Calculated properties

At the HSE06@PBE level, an isolated sheet of gallium(II) sulfide (+1.6% uniaxial strain in its plane, at right angles to a shortest lattice vector) shows a calculated band gap of 3.14 eV.

According to r2SCAN+rVV10, InGaCdO4 (R3m) (on the lattice of InGaZnO4) has a calculated band gap of 1.54 eV.

At the HSEsol level, zirconium germanate (P4/mmm) shows a calculated band gap of 0.21 eV.

According to HSE06@PBE, Al5InWO12 (P1) has a calculated band gap of 4.73 eV.

At the HSE06@PBE level, Ca2LaRuO6 (R-3) (remark: not the ground state) shows a calculated band gap of 2.35 eV.

At the PBEsol0 level, LiFeS2O8 (C2/m) (at 2 GPa) shows a calculated band gap of 3.73 eV.

At the WC level, cubic perovskite BTO (+3.6% shear strain between [001] and [110]) shows a calculated band gap of 1.64 eV. When unstrained BaTiO3 (Pm-3m) is measured, the band gap is 3.41 eV (thermal gap from high-temperature equilibrium conductivity (above 600 C), conductivity minimum vs PO2).

At the HSE06@PBE level, Mg3Al2N4 (C2/c) (+3% biaxial strain in the (100) plane, other dimensions held) shows a calculated band gap of 3.44 eV.

According to PBE, Co3NiSi8 (Cmmm) (+2% uniaxial strain along [100]) has a calculated band gap of 0.00 eV.

According to HSE06@PBE, ordered Ge0.5Si0.5O2 (P2_1) (+3% uniaxial strain along [100]) has a calculated band gap of 6.08 eV.

At the B3LYP level, TiSn3S8 (R-3m) shows a calculated band gap of 1.69 eV.

At the HSE06@PBE level, LiInPI (R3m) shows a calculated band gap of 1.27 eV.